Simulation summary

r2SCAN+rVV10 predicts that a top Hf atom (originally bonded to already come out onto the surface, 6.3 Å from its site, and has 6 F) carrying 3 NH2 (the surface has 3 F fewer) on fluorinated (-111) surface of monoclinic HfO2 with 18.3 F atoms per nm² (rebuilt surface geometry, in-plane cell area 1.31 nm²) (remark: the surface has many rebuilt forms, and lower ones may exist; the surface is metastable, as it has a lower form) has a q_Bader(Hf) of 2.70 e, a summed ligand Bader charge of -1.67 e, an outward shift of the Hf atom of -0.69 angstrom, a smallest bond length linking the hafnium atom to the surface of 2.21 angstrom and a number of bonds still linking the Hf atom to the surface of 1.